Computed values

At the PBEsol level, MoSi5C6 in P3m1 shows a min. optical phonon freq. at Γ (imag. as negative) of 88.48 cm⁻¹.

According to LDA, Sc2PBi in P63/mmc has a min. optical phonon freq. at Γ (imag. as negative) of 55.65 cm⁻¹.